First-principles data

With r2SCAN meta-GGA, we obtain for FeSeS in Pmn21 (at 300 K) a percentage ratio of third-order to harmonic forces under classical thermal sampling of 10, a percentage contribution of four-phonon processes to the scattering of heat-carrying phonons of 3 and an off-diagonal contribution to lattice thermal conductivity in percent of 0.00.

With r²SCAN+U, we obtain for Y2NiB4O10 in P21/c (at 600 K) a percentage ratio of third-order to harmonic forces under classical thermal sampling of 15, a percentage contribution of four-phonon processes to the scattering of heat-carrying phonons of 5 and an off-diagonal contribution to lattice thermal conductivity in percent of 16.